Calculated properties

At the r2SCAN meta-GGA level, intermetallic AuAgIn₃Sn [Pmm2] shows an E_form of -0.13 eV atom⁻¹.

According to HSE12s, intermetallic SrPtGaSn₂ [Fmm2] has a cell volume per atom of 24.1 Å³/atom.

According to B1WC, Cd₃Zn₃S₅Se [P3m1] has a calculated band gap Eg of 2.16 eV.

According to Stillinger-Weber (force field), CdZn₃Se₃Te [Cm] has a GH of 30.31 GPa, a Young's modulus (Voigt–Reuss–Hill average) of 79.03 GPa, a Poisson's ratio (Voigt–Reuss–Hill average) of 0.303, a polycrystalline longitudinal elastic wave velocity vl of 4.415 km/s, a transverse elastic wave velocity in the polycrystal of 2.345 km/s and a Debye temperature ΘD from the average sound velocity of 265.6 K.